Task: estimate the r2SCAN result for a neutral Au vacancy (VAu) (site 3 of 3) in Au5Hf3 in P4/mmm, No. 123 (32 atoms/cell).
Answer: average outward breathing displacement of the defect's nearest neighbours -0.064 angstrom and greatest distance moved by any host atom 0.175 angstrom

Task: estimate the MACE-MPA-0 (machine-learned potential) result for PtMo2Ti3 in Cmmm, No. 65.
Answer: lowest optical phonon frequency at Γ (imaginary shown as negative) 89.72 cm^-1